Task: estimate the r2SCAN+rVV10 result for Sn(NMe2)4 adsorbed on aminated monoclinic HfO2(001), with 3.8 bridging NH2 and 3.8 bridging OH per nm² (molecular adsorption, coverage 0.95 nm⁻²) (remark: the surface is metastable, as it has a lower form; at best metastable, as a reacted form is lower in r2SCAN+rVV10).
Answer: shortest bond from adsorbate N to surface Hf 2.52 Å, shortest bond from adsorbate Sn to surface O 2.17 Å, shortest hydrogen bond (N-H···N, from the surface's H to the acceptor) 2.20 Å, largest change in Sn-N bond length on adsorption 0.193 Å, largest change in C-N bond length on adsorption 0.028 Å and largest change in C-H bond length on adsorption -0.012 Å